amorphous InGaZnO_x (In/Ga/Zn molar ratio 1/3/2), Zn atom (neighbours O at 1.97, 1.97, 2.01 and 2.10 Å; nearest metal Ga at 3.11 Å; 3.7 Å from the defect) at an O vacancy with one H 3.9 Å away (charge 0; as H on metal; the missing O was bonded to 2 Ga and 1 Zn; the metals nearest to the vacant site are Zn at 1.4 Å, Ga at 1.9 Å, Ga at 2.3 Å, Zn at 3.1 Å and Zn at 3.7 Å) by LAK on r²SCAN geometries (remark: a learned potential made the glass; this form is never the stable one in HSE06) => s-projected atomic spin population (PAW sphere) 0.003 electrons, p spin population ρ_p inside the atom's PAW sphere 0.004 electrons, atomic d spin population ρ_d within the PAW radius 0.003 electrons
low-density non-crystalline InGaZnO4 (mass density 5.24 g/cm³), In atom (neighbours O at 2.11, 2.11, 2.12, 2.24 and 2.39 Å; nearest metal Ga at 2.87 Å; 4.89 Å from the defect) at an O vacancy holding one H (charge 0; as H on metal; the missing O was bonded to 1 In, 1 Ga and 1 Zn; nearest metals In at 1.5 Å, Ga at 1.8 Å, Zn at 2.2 Å, Zn at 3.4 Å and Zn at 3.5 Å) by LAK on r²SCAN geometries (remark: a learned potential made the glass; this form is never the stable one in HSE06) => s-projected atomic spin population (PAW sphere) 0.006 electrons, p spin population ρ_p inside the atom's PAW sphere 0.003 electrons, atomic d spin population ρ_d within the PAW radius 0.000 electrons
a-In2O3, In atom (neighbours O at 2.09, 2.11, 2.21, 2.23, 2.30 and 2.42 Å; nearest metal In at 3.06 Å; 4.39 Å from the defect) at an O vacancy holding one H (charge 0; as H on metal; the missing O was bonded to 4 In; nearest metals In at 2.4 Å, In at 2.5 Å, In at 2.5 Å, In at 2.5 Å and In at 2.6 Å) by LAK on r²SCAN geometries (remark: a learned potential made the glass; it may ionize in a larger cell; this form is never the stable one in HSE06) => s-projected atomic spin population (PAW sphere) 0.003 electrons, p spin population ρ_p inside the atom's PAW sphere 0.002 electrons, atomic d spin population ρ_d within the PAW radius 0.001 electrons
amorphous InGaZnO_x (In/Ga/Zn molar ratio 1/3/6), Ga atom (neighbours O at 1.80, 1.82, 1.85 and 1.90 Å; nearest metal Zn at 3.13 Å; 6.89 Å from the defect) at an O vacancy holding one H (charge 0; as H on metal; the missing O was bonded to 4 Zn; nearest metals Zn at 1.8 Å, Zn at 2.2 Å, Zn at 2.8 Å, Zn at 2.9 Å and In at 3.4 Å) by r²SCAN (remark: a learned potential made the glass; it may ionize in a larger cell; this form is never the stable one in HSE06) => s-projected atomic spin population (PAW sphere) 0.007 electrons, p spin population ρ_p inside the atom's PAW sphere 0.007 electrons, atomic d spin population ρ_d within the PAW radius 0.001 electrons
amorphous InGaZnO_x (In/Ga/Zn molar ratio 5/1/3), In atom (neighbours O at 2.15, 2.16, 2.16, 2.19 and 2.21 Å; nearest metal In at 3.25 Å; 4.23 Å from the defect) at an O vacancy holding one H (charge 0; as H on metal; the missing O was bonded to 2 In and 2 Zn; nearest metals Zn at 2.0 Å, In at 2.1 Å, In at 2.1 Å, Zn at 3.2 Å and Zn at 3.5 Å) by LAK on r²SCAN geometries (remark: a learned potential made the glass; it may ionize in a larger cell; this form is never the stable one in HSE06) => s-projected atomic spin population (PAW sphere) 0.001 electrons, p spin population ρ_p inside the atom's PAW sphere 0.000 electrons, atomic d spin population ρ_d within the PAW radius 0.000 electrons
amorphous Ga-Zn oxide (Ga:Zn = 2:1), O atom (neighbours Ga at 1.83 Å (which has 3 O), Ga at 1.88 Å (4 O), Zn at 2.17 Å (4 O); 3.16 Å from the defect) at an O vacancy holding one H (charge 0; as H on metal; the missing O was bonded to 2 Ga and 2 Zn; nearest metals Ga at 1.8 Å, Ga at 2.0 Å, Zn at 2.1 Å, Zn at 2.7 Å and Zn at 2.8 Å) by HSE06 on r²SCAN geometries (remark: a learned potential made the glass; this form is never the stable one in HSE06) => s-projected atomic spin population (PAW sphere) 0.006 electrons, p spin population ρ_p inside the atom's PAW sphere 0.031 electrons
amorphous Ga-Zn oxide (Ga:Zn = 1:2), Zn atom (neighbours O at 2.00, 2.00, 2.02, 2.13 and 2.23 Å; nearest metal Ga at 2.99 Å; 4.88 Å from the defect) at an O vacancy holding one H (charge 0; as H on metal; the missing O was bonded to 1 Ga and 2 Zn; nearest metals Zn at 1.7 Å, Ga at 1.9 Å, Zn at 2.3 Å, Zn at 3.2 Å and Zn at 3.4 Å) by HSE06 on r²SCAN geometries (remark: a learned potential made the glass; it may ionize in a larger cell; this form is never the stable one in HSE06) => s-projected atomic spin population (PAW sphere) 0.004 electrons, p spin population ρ_p inside the atom's PAW sphere 0.003 electrons, atomic d spin population ρ_d within the PAW radius 0.001 electrons
a-In-Ga-O (cation ratio In:Ga = 1:1), Ga atom (neighbours O at 1.84 and 1.92 Å; H at 1.63 Å; nearest metal In at 2.88 Å; 1.63 Å from the defect) with the most spin in its sphere at an O vacancy holding one H (charge 0; as H on metal; the missing O was bonded to 3 In and 1 Ga; nearest metals Ga at 1.7 Å, In at 2.2 Å, In at 2.7 Å, In at 2.8 Å and Ga at 3.5 Å) by r²SCAN (remark: a learned potential made the glass; this form is never the stable one in HSE06) => s-projected atomic spin population (PAW sphere) 0.110 electrons, p spin population ρ_p inside the atom's PAW sphere 0.118 electrons, atomic d spin population ρ_d within the PAW radius 0.007 electrons
a-Ga-Zn-O (cation ratio Ga:Zn = 5:1), Ga atom (neighbours O at 1.86, 1.90, 1.99, 2.11, 2.22 and 2.22 Å; nearest metal Ga at 2.89 Å; 5.14 Å from the defect) at an O vacancy holding one H (charge 0; as H on metal; the missing O was bonded to 3 Ga; nearest metals Ga at 2.0 Å, Ga at 2.0 Å, Ga at 2.1 Å, Ga at 3.2 Å and Ga at 3.4 Å) by r²SCAN (remark: a learned potential made the glass; it may ionize in a larger cell; this form is never the stable one in HSE06) => s-projected atomic spin population (PAW sphere) 0.010 electrons, p spin population ρ_p inside the atom's PAW sphere 0.005 electrons, atomic d spin population ρ_d within the PAW radius 0.000 electrons
amorphous InGaZnO_x (In/Ga/Zn molar ratio 4/1/1), In atom (neighbours O at 2.03, 2.09, 2.10, 2.17 and 2.22 Å; nearest metal In at 3.14 Å; 2.25 Å from the defect) at an O vacancy with one H 2.9 Å away (charge 0; as H on metal; the missing O was bonded to 3 In and 1 Zn; the metals nearest to the vacant site are In at 2.1 Å, In at 2.2 Å, Zn at 2.3 Å, In at 2.3 Å and In at 3.6 Å) by HSE06 on r²SCAN geometries (remark: a learned potential made the glass; it may ionize in a larger cell; this form is never the stable one in HSE06) => s-projected atomic spin population (PAW sphere) 0.011 electrons, p spin population ρ_p inside the atom's PAW sphere 0.009 electrons, atomic d spin population ρ_d within the PAW radius 0.004 electrons
amorphous InGaZnO_x (In/Ga/Zn molar ratio 4/2/3), Zn atom (neighbours O at 1.91, 1.95 and 2.09 Å; H at 1.68 Å; nearest metal In at 3.03 Å; 1.68 Å from the defect) at an O vacancy holding one H (charge 0; as H on metal; the missing O was bonded to 1 In, 1 Ga and 2 Zn; nearest metals Zn at 1.8 Å, Ga at 1.9 Å, Zn at 2.1 Å, In at 2.6 Å and Zn at 3.3 Å) by HSE06 on r²SCAN geometries (remark: a learned potential made the glass; it may ionize in a larger cell; this form is never the stable one in HSE06) => s-projected atomic spin population (PAW sphere) 0.002 electrons, p spin population ρ_p inside the atom's PAW sphere 0.007 electrons, atomic d spin population ρ_d within the PAW radius 0.004 electrons
amorphous InGaZnO_x (In/Ga/Zn molar ratio 1/2/1), Zn atom (neighbours O at 2.01, 2.04 and 2.13 Å; H at 1.76 Å; nearest metal Ga at 2.69 Å; 1.72 Å from the defect) at an O vacancy holding one H (charge 0; as H on metal; the missing O was bonded to 2 Ga and 1 Zn; nearest metals Zn at 1.7 Å, Ga at 1.9 Å, Ga at 1.9 Å, Ga at 3.1 Å and Zn at 3.3 Å) by LAK on r²SCAN geometries (remark: a learned potential made the glass; it may ionize in a larger cell; this form is never the stable one in HSE06) => s-projected atomic spin population (PAW sphere) 0.031 electrons, p spin population ρ_p inside the atom's PAW sphere 0.030 electrons, atomic d spin population ρ_d within the PAW radius 0.015 electrons
a-Ga-Zn-O (cation ratio Ga:Zn = 1:5), H atom (neighbours Zn at 1.59 Å (which has 3 O), Zn at 1.88 Å (4 O); nearest O at 2.56 and 2.62 Å) at an O vacancy holding one H (charge 0; as H on metal; the missing O was bonded to 4 Zn; nearest metals Zn at 1.9 Å, Zn at 1.9 Å, Zn at 2.2 Å, Zn at 2.7 Å and Zn at 2.9 Å) by r²SCAN (remark: a learned potential made the glass; it may ionize in a larger cell; this form is never the stable one in HSE06) => s-projected atomic spin population (PAW sphere) 0.015 electrons
a-In-Zn-O (cation ratio In:Zn = 2:1), In atom (neighbours O at 2.11, 2.13, 2.14, 2.14 and 2.18 Å; nearest metal Zn at 3.14 Å; 4.79 Å from the defect) at an O vacancy holding one H (charge 0; as H on metal; the missing O was bonded to 2 In and 1 Zn; nearest metals In at 2.1 Å, In at 2.2 Å, Zn at 2.8 Å, In at 3.5 Å and Zn at 3.7 Å) by HSE06 on r²SCAN geometries (remark: a learned potential made the glass; it may ionize in a larger cell; this form is never the stable one in HSE06) => s-projected atomic spin population (PAW sphere) 0.003 electrons, p spin population ρ_p inside the atom's PAW sphere 0.000 electrons, atomic d spin population ρ_d within the PAW radius 0.001 electrons
amorphous InGaZnO_x (In/Ga/Zn molar ratio 2/1/1), H atom (neighbours Zn at 1.67 Å (which has 3 O), In at 1.83 Å (4 O); nearest O at 2.32 and 2.72 Å) at an O vacancy with one H 3.4 Å away (charge 0; as H on metal; the missing O was bonded to 3 In and 1 Zn; the metals nearest to the vacant site are Ga at 1.7 Å, In at 1.8 Å, In at 2.3 Å, Zn at 2.9 Å and In at 3.6 Å) by r²SCAN (remark: a learned potential made the glass; this form is never the stable one in HSE06) => s-projected atomic spin population (PAW sphere) 0.003 electrons
amorphous In-Ga-Zn oxide (In:Ga:Zn = 2:3:1), In atom (neighbours O at 2.07, 2.09, 2.14, 2.15 and 2.46 Å; nearest metal In at 3.27 Å; 4.1 Å from the defect) at an O vacancy with one H 3.0 Å away (charge 0; as H on metal; the missing O was bonded to 2 Ga and 1 Zn; the metals nearest to the vacant site are Zn at 2.1 Å, In at 2.1 Å, In at 2.5 Å, Ga at 3.2 Å and Ga at 3.6 Å) by HSE06 on r²SCAN geometries (remark: a learned potential made the glass; this form is never the stable one in HSE06) => s-projected atomic spin population (PAW sphere) 0.003 electrons, p spin population ρ_p inside the atom's PAW sphere 0.000 electrons, atomic d spin population ρ_d within the PAW radius 0.000 electrons